vdW-DF2 run on MnCo8 (I4/mmm, No. 139) finished: net magnetic moment = 1.7 μB per atom
SOGGA run on laurionite-type BaHOI, Y replacing Ba, 1/8 substitution (remark: doubtful: differences from other cells or methods may come from unequal k-meshes, smearings or other settings) finished: largest spin moment on one atom = 0.359 μB
DFT (PBEsol) run on Sc5CO5 (C2/m, No. 12) finished: bulk modulus = 171 GPa
HSE03 run on PrAlH6 (R-3m, No. 166), (11-20)-oriented surface, d_slab = 6.3 Å (remark: doubtful: it includes the strain energy of another functional's geometry) finished: surface energy = 0.4 J/m²
hybrid DFT (HSE06) run on Ni2AgAl3 (P3m1, No. 156), Co replacing Ni (6-fold site), 1/8 substitution finished: substitution energy = 1.0 eV
rVV10 run on TiS5 (Cmcm, No. 63) (remark: without LO-TO splitting) finished: highest zone-center phonon frequency = 518 cm⁻¹
LDA+U run on BaMnWO6 (P312, No. 149) finished: net magnetic moment = 0.3 μB per atom
hybrid DFT (HSE06) run on In6NP3As2 (Cm, No. 8), neutral P vacancy (site 2 of 3), supercell size: 36 atoms, reference: pure elements (remark: doubtful: it includes the strain energy of another functional's geometry) finished: formation energy = 2.2 eV
DFT (r2SCAN) run on Ni6Co2CuIn6 (R-3, No. 148) finished: net magnetic moment = 0.4 μB per atom
PBEsol+DMFT run on chalcopyrite CuInTe2, Mn replacing In, 25% Mn-doped finished: largest lasting moment of a d shell in the paramagnet = 4.744 μB, largest instantaneous moment of a d shell = 4.774 μB
hybrid DFT (HSE06) run on YScAuAg (F-43m, No. 216), (110)-oriented surface, d_slab = 9.8 Å (remark: doubtful: it includes the strain energy of another functional's geometry) finished: surface energy = 1.1 J/m²
rVV10 run on HfZr2TiTe8 (P2/m), sheet, 2 layers (remark: doubtful) finished: density of states within about 0.2 eV of the Fermi level = 0.277 states/eV per atom